Crystal & Space group & System & Functional & Remark & Result \\
\hline
V₅MnOs₄ & P4/mmm & - & GGA-PBEsol & - & DOS within ~0.2 eV of E_F 1.140 states/eV per atom; Voigt–Reuss–Hill shear modulus 124.3 GPa; VRH Young's modulus 328.4 GPa; stiffness matrix element C11 460.1 GPa; stiffness matrix element C12 216.3 GPa; stiffness matrix element C13 238.3 GPa \\
CoIr₃Ge₂ & P6̄m2 & P = 8 GPa & DFT-LDA & - & DOS within ~0.2 eV of E_F 0.609 states/eV per atom \\
UFe₄Si₄ & I4/m & - & HSE06 hybrid DFT & not the ground state & DOS within ~0.2 eV of E_F 0.240 states/eV per atom; degree of spin polarisation around E_F -19.47 %; max. atomic spin moment m_s 1.978 Bohr magnetons \\
TaFeNi2 & P4/mmm & - & AM05 & - & DOS within ~0.2 eV of E_F 0.913 states/eV per atom; average Fermi velocity 1.850 10⁵ m/s; degree of spin polarisation around E_F -70.54 %; max. atomic spin moment m_s 0.814 Bohr magnetons \\
Zn₄NiAgGa₂ & P4/mmm & - & MGGAC & - & DOS within ~0.2 eV of E_F 0.334 states/eV per atom \\
TiNiCo₂ & P4/mmm & - & r2SCAN meta-GGA & doubtful & DOS within ~0.2 eV of E_F 0.521 states/eV per atom; average Fermi velocity 3.112 10⁵ m/s; degree of spin polarisation around E_F -86.73 %; Voigt–Reuss–Hill shear modulus 97.23 GPa; VRH Young's modulus 248.8 GPa; stiffness matrix element C11 297.2 GPa \\
RuNiAl & P3m1 & - & DFT-LDA & - & DOS within ~0.2 eV of E_F 1.046 states/eV per atom; max. atomic spin moment m_s 0.000 Bohr magnetons \\
Ba2SnBi5 & I4mm & on the lattice of Ba2AlBi5 & r2SCAN meta-GGA & - & DOS within ~0.2 eV of E_F 0.413 states/eV per atom; Voigt–Reuss–Hill shear modulus 14.76 GPa; VRH Young's modulus 39.15 GPa; stiffness matrix element C11 72.47 GPa; stiffness matrix element C12 27.24 GPa; stiffness matrix element C13 26.86 GPa \\
NbPdAg & I4mm & - & rSCAN & doubtful: the average over energy may be far from the value at the Fermi level itself, and can even change the other way & DOS within ~0.2 eV of E_F 0.559 states/eV per atom \\
Ti₄O₅ & I4/m & +2% isotropic strain within the (100) plane & GGA-PBEsol & - & DOS within ~0.2 eV of E_F 0.462 states/eV per atom; strain energy 11.28 meV atom⁻¹; average in-plane stress (σ_xx + σ_yy)/2 (tensile > 0) 8.778 GPa \\
Si₂S₃ & P3̄1m & - & r²SCAN+rVV10 & - & DOS within ~0.2 eV of E_F 0.325 states/eV per atom \\
TaNi₂B₄ & Immm & - & HSE12 & - & DOS within ~0.2 eV of E_F 0.206 states/eV per atom \\
PdNi2B & Cmcm & -0.5% biaxial strain in the (001) plane & r2SCAN meta-GGA & - & DOS within ~0.2 eV of E_F 0.586 states/eV per atom; strain energy 0.311 meV atom⁻¹; average in-plane stress (σ_xx + σ_yy)/2 (tensile > 0) -1.069 GPa \\
Sr₂Pd₂Al & Fdd2 & +2% isotropic strain within the (001) plane & DFT-LDA & - & DOS within ~0.2 eV of E_F 0.553 states/eV per atom \\
Ca₅Au₄In & P4/mmm & - & r2SCAN meta-GGA & - & DOS within ~0.2 eV of E_F 0.605 states/eV per atom \\
LaAu₂Li₂ & I4/mmm & +0.8% isotropic strain within the (001) plane & r²SCAN+D3(BJ) & - & DOS within ~0.2 eV of E_F 0.455 states/eV per atom \\